Simulation summary

Calculations on SnSi7C8 in P3m1 with DFT (r2SCAN) yield a conduction-band effective mass of 0.39 m_e.